Calculated properties

According to rVV10, CdThBr6 (C2/m) has a bulk modulus of 20 GPa.

At the DFT (PBEsol) level, CaLa2SnO6 (R3) shows a bulk modulus of 106 GPa.

According to MACE-MPA-0 (machine-learned potential), Ta2FeZn3 (R-3m) (remark: not the ground state) has a bulk modulus of 164 GPa.

According to SevenNet-0 (machine-learned potential), NiSnIn (Imma) has a bulk modulus of 87 GPa.

According to DFT (PBEsol), ullmannite-type IrSbSe has a bulk modulus of 151 GPa.

According to vdW-DF-cx, LiZrPdAl (F-43m) has a bulk modulus of 122 GPa.

At the MACE-MPA-0 (machine-learned potential) level, Zr2CN4 (P-3m1) shows a bulk modulus of 126 GPa.

At the DFT (PBEsol) level, Pb3SiGe4 (Amm2) shows a bulk modulus of 47 GPa.

According to PET-MAD-S 1.6 (machine-learned potential), Cd4SSe2Te (P2/m) has a bulk modulus of 63 GPa.

According to DFT (PBEsol), Li2MgCdBiSb (Pmm2) has a bulk modulus of 38 GPa.

According to PET-OMAD-S (machine-learned potential), SrMgS2 (P4/mmm) has a bulk modulus of 60 GPa.

According to HSE06 hybrid DFT, LaPt3Ga4 (P4/mmm) has a bulk modulus of 126 GPa.

At the PET-OMat-S (machine-learned potential) level, Zr2NiAs4 (P-4m2) shows a bulk modulus of 117 GPa.

According to DFT (PBEsol), Hf8Co2MgAg (I4/mmm) has a bulk modulus of 117 GPa.

According to DFT (PBEsol), Ti6CuTe2 (P-62m) has a bulk modulus of 129 GPa.

According to DFT (PBEsol), GaAsO3 (R3m) has a bulk modulus of 94 GPa.